crystal, symmetry, functional, result
Sn₂Mn₆C₃, "P4₂/m, no. 84", r2SCAN, highest magnetic moment on any atom 2.99 μB; μ_0M_s 1.23 T; magnitude of the spin polarization at the Fermi level 33 %; ferromagnetic stabilization energy relative to the lowest competing magnetic order 45 meV per magnetic atom
Ga₂ZnSiAs₄, "P4̄2m, no. 111", r2SCAN, net magnetic moment μ 0.0 μ_B/atom
Nb₆Sr₂OF₁₆, "I4/m, no. 87", r2SCAN, volume per atom 15 Å³ per atom
Pd2AgHg, P4/mmm, r2SCAN, net magnetic moment μ 0.0 μ_B/atom